DFT results

pristine Si(001)(2×1), band of the As-H stretch of AsH2 bonded to Si (the lower in wavenumber of 2 such; one mode per cell) at the reacting site after the step AsH3(g) → AsH2* + H* (at neighbouring atoms of two dimers in one row (bare Si and bare Ge)), simulation cell of 2.4 nm² by r2SCAN+rVV10 (remark: the product may have lower forms) -> mean length of the stretching bonds 1.526 Å, Cartesian force constant between the bond's two atoms (along the bond) 16.1 eV/Å²
a-SiO2 (4.1 OH/nm²), band of the antisymmetric Si-O stretch of O bonded to two Si (one mode per cell) at the reacting site after the step O-H* + Si(nPr)(OMe)3 → O-Si(nPr)(OMe)2* + MeOH, simulation cell of 1.5 nm² by r2SCAN+rVV10 (remark: one small patch, and a learned potential made the glass; the product may have lower forms) -> mean length of the stretching bonds 1.612 Å, Cartesian force constant between the bond's two atoms (along the bond) 26.8 eV/Å², share of the named motion in the band 71 %
OH/H-terminated Ge(100)-(2×1) (one of each per dimer, all OH on the same side of the dimer row), band of the Hf-N stretch of N bonded to two C and Hf (mixed with the rock of CH3 bonded to N; skeletal bend at N bonded to two C and Hf; the 2nd highest in wavenumber of 3 such; one mode per cell) at the reacting site after the step O-H* + Hf(NEtMe)4 → O-Hf(NEtMe)3* + HNEtMe, simulation cell of 1.3 nm² by rev-vdW-DF2 (remark: the product may have lower forms) -> mean length of the stretching bonds 2.060 Å
hydroxylated α-Al2O3(0001) surface with 15.3 bridging OH groups per nm², band of the antisymmetric C-H stretch of CH3 bonded to Si (6 modes per cell) at the reacting site after the step O-H* + SiMe3Cl → O-SiMe3* + HCl, simulation cell of 1.4 nm² by HSE06-D3(BJ) (remark: the product may have lower forms) -> mean length of the stretching bonds 1.093 Å
zinc-blende ZnS(110) with 1 ML of H2S (one per surface Zn), one-third dissociated into SH and H, band of the S-H stretch of SH bonded to Zn (the lower in wavenumber of 2 such; one mode per cell), simulation cell of 1.2 nm² by r2SCAN+rVV10 -> mean length of the stretching bonds 1.349 Å, Cartesian force constant between the bond's two atoms (along the bond) 23.6 eV/Å²
hydroxylated monoclinic HfO2(-111) slab carrying 2.3 bridging and 2.3 terminal OH groups per square nanometer, band of the symmetric C-H stretch of CH2 bonded to C and Zn (one mode per cell) at the reacting site after the step O-H* + ZnEt2 → O-ZnEt* + C2H6, simulation cell of 1.3 nm² by DFT-PBEsol (remark: the product may have lower forms) -> mean length of the stretching bonds 1.105 Å
β-Si3N4(0001) covered with NH2 (6.0 nm⁻²) and NH (6.0 nm⁻²), band of the antisymmetric C-H stretch of CH3 bonded to C (6 modes per cell) at the reacting site after the step N-H* + Hf(NEtMe)4 → N-Hf(NEtMe)3* + HNEtMe, simulation cell of 1.5 nm² by DFT-PBEsol (remark: the product may have lower forms) -> mean length of the stretching bonds 1.104 Å
AlN(10-10) fully covered with Al–NH2 and N–H groups (one adsorbate per top-layer Al or N), band of the antisymmetric N-H stretch of weakly hydrogen-bonded NH2 bonded to Al and Mo (one mode per cell) at the reacting site after the step N-H* + MoO2Cl2 → N-MoO2Cl* + HCl, simulation cell of 0.9 nm² by rev-vdW-DF2 (remark: the product may have lower forms) -> mean length of the stretching bonds 1.031 Å
clean Si0.5Ge0.5(001)-2×1, band of the Si-H stretch of SiH bonded to two Ge and Si (one mode per cell) at the reacting site after the step SiH4(g) → SiH3* + H* (at the two atoms of one dimer (bare Si and bare Si)), simulation cell of 2.5 nm² by rev-vdW-DF2 (remark: the product may have lower forms) -> mean length of the stretching bonds 1.507 Å